Calculations on V_O + H + F near the a-SiO2/a-InGaZnO4 interface (model 2) (within non-crystalline InGaZnO4, 2.3 Å from interface no. 1) with HSE06 (remark: one site in one model; the defect moves or rebonds away from this site; an unsure charge correction; a lower structure may be missing; not checked against measurements) yield a binding energy (positive if bound) relative to a free H atom and a free F atom (charge +2 before and after) of 6.10 eV, a binding energy (positive if bound) relative to a free H atom and a free F atom (Fermi level at the VBM of amorphous InGaZnO4) of 6.10 eV, a binding energy (positive if bound) relative to a free H atom and a free F atom (Fermi level at mid-gap of amorphous InGaZnO4) of 6.10 eV and a binding energy (positive if bound) relative to a free H atom and a free F atom (Fermi level at the CBM of amorphous InGaZnO4) of 6.10 eV.

Calculations on an O vacancy with added H and F near the interface of amorphous Al2O3 on amorphous InGaZnO4 (2.4 Å into the amorphous InGaZnO4 from interface 1) with HSE06 (remark: one site in one model; a nearby site is lower; a lower state of another sort isn't counted; a lower structure may be missing; not checked against measurements) yield a binding energy (positive if bound) relative to a free H atom and a free F atom (charge +2 before and after) of 8.68 eV, a binding energy (positive if bound) relative to a free H atom and a free F atom (Fermi level at the VBM of amorphous InGaZnO4) of 8.68 eV, a binding energy (positive if bound) relative to a free H atom and a free F atom (Fermi level at mid-gap of amorphous InGaZnO4) of 8.68 eV and a binding energy (positive if bound) relative to a free H atom and a free F atom (Fermi level at the CBM of amorphous InGaZnO4) of 8.68 eV.